Computed values

Task: estimate the B2GP-PLYP-D3(BJ)//ωB97X-D3(BJ) result for the gas-phase dissociative ionization e⁻ + SnCl2(OtBu) → SnCl2 + OtBu⁺ (rearranged) + 2 e⁻ (remark: not checked against measurements).
Answer: thermochemical threshold energy at 0 K 7.27 eV